## germanium vacancy close to the Ge(001)/SiO$_2$ interface, 2.0 Å on the Ge side of interface 1, site bonded to 4 Ge atoms
HSE06 hybrid DFT results
remark: one site in one model; a metastable level; not converged with the cell's size; this method missed its lab check
ε(0/-1) − E$_{VBM}$, Ge: 0.15 eV
CTL (0/-1) depth below the Ge CBM: 0.52 eV
thermodynamic charge-state transition energy (0/-1) measured from the valence band top of amorphous SiO$_2$: 3.53 eV
trap level (0/-1) below E$_C$ of a-SiO$_2$: 3.94 eV
ε(-1/-2) − E$_{VBM}$, Ge: 0.10 eV
CTL (-1/-2) depth below the Ge CBM: 0.57 eV

## an O dangling bond (backed by one Ge) near the interface of GeO2 on Ge(111), 5.3 Å into the amorphous GeO2 from interface 2
HISS results
remark: one site in one model; one charge is only metastable; the same calculation in HSE06 missed its lab check
ε(0/-1) − E$_{VBM}$, Ge: -0.25 eV